DFT results

When orthorhombic SrCu$_{2}$Se$_{2}$ (space group Pnnm) is calculated with HSE06+D3, the calculated direct gap E$_{g}$^dir is 1.63 eV, the crystallographic density D$_{x}$ is 5.95 g/cm³ and the energy relative to competing phases is 80 meV/atom.
We ran HSE06 on orthorhombic PdPt$_{2}$I$_{6}$ (space group Pnnm) and found that its calculated direct gap E$_{g}$^dir is 1.63 eV.
We ran r2SCAN+rVV10 on orthorhombic PbLaO$_{2}$F (space group Pnma) and found that its calculated direct gap E$_{g}$^dir is 3.13 eV.
When tetragonal RbLiZrF$_{6}$ (space group P4/nmm) is calculated with HSE06, the calculated direct gap E$_{g}$^dir is 8.97 eV.
When natrite (Na$_{2}$CO$_{3}$) is calculated with HSE06, the calculated direct gap E$_{g}$^dir is 5.83 eV, the crystallographic density D$_{x}$ is 2.54 g/cm³ and the energy relative to competing phases is -228 meV/atom. As measured, it has a density of 2.55 g/cm³ (natrite, calculated from X-ray cell).
We ran HSE06 on monoclinic NiBrCl$_{2}$ (space group P2/m) and found that its calculated direct gap E$_{g}$^dir is 1.65 eV.
When hexagonal antiperovskite Ba3SbN (space group P63/mmc) is calculated with HSE06, the calculated direct gap E$_{g}$^dir is 1.43 eV.
When monoclinic KSi$_{3}$O$_{5}$N (space group P2$_{1}$) is calculated with HSE06, the calculated direct gap E$_{g}$^dir is 6.58 eV.